## ZnAlVO4 (Imma)
hybrid DFT (HSE06) results
calculated energy gap: 2.8 eV

## RhIrZnSn (F-43m, no. 216), tin-119 Mössbauer spectra
DFT (r2SCAN) results
Sn isomer shift δ (vs. CaSnO3 or SnO2): 1.09 mm/s
Sn Mössbauer ΔEQ: 0.00 mm/s

## Y2Al (Pnma, no. 62)
DFT (r2SCAN) results
ε″ (interband, 0.5 eV): 45
ε″ (interband, 0.75 eV): 38
ε″ (interband, 1 eV): 36
ε″ (interband, 1.25 eV): 33
ε″ (interband, 1.5 eV): 22
ε″ (interband, 2 eV): 18

## BaNdFe2O5 (Pmma, no. 51)
r2SCAN+U results
incompressibility: 136 GPa

## La8CoNiRh2 (Cmmm, no. 65)
DFT (r2SCAN) results
bandwidth of hyperbolic dispersion: 0.00 eV
interband ε2 averaged over 800–2500 nm: 33

## Ge2As2O7 (P-1, no. 2)
r2SCAN with spin–orbit coupling results
spin splitting of the valence band: 0.00 meV
linear spin-splitting coefficient for holes: 0.00 eV Å
conduction band spin-splitting energy: 0.00 meV
SOC-induced spin-splitting parameter α (conduction band): 0.00 eV Å

## BaNb3Te3 (P21/m, no. 11)
r2SCAN+rVV10 results
DOS at the Fermi level: 0.35 per eV per atom

## Ag3TeF7 (Cmc21, no. 36)
DFT (r2SCAN) results
ρ_calc: 5.39 g/cm^3

## FrCoBr3 (P63/mmc, no. 194)
r2SCAN+U+rVV10 results
ΔE to next VB (same spin): 0.00 eV

## K2MgPt2O6 (C2/m)
DFT (r2SCAN) results
cell volume per atom: 14 Å³/atom

## KCeBr3 (C2/m, no. 12)
r2SCAN+U results
magnetic moment on the cerium atom: 1.40 Bohr magnetons

## Rh4Zn3Ga (I4/mmm, no. 139)
DFT (r2SCAN) results
Rh 4d orbital occupancy per atom: 8.6
mean energy of the filled rhodium 4d states measured from the Fermi level: -2.13 eV
Zn 3d orbital occupancy per atom: 10
mean energy of the filled zinc 3d states measured from the Fermi level: -6.84 eV
Ga 4s orbital occupancy per atom: 1.2
mean energy of the filled gallium 4s states measured from the Fermi level: -7.21 eV